Simulation summary

anti-Ruddlesden–Popper Ca4Bi2O, Sn-on-Bi substitution (SnBi), growth conditions most conducive to defect formation | r²SCAN+rVV10 with HSE06 band edges | formation energy with Fermi level in mid gap: 0.22 eV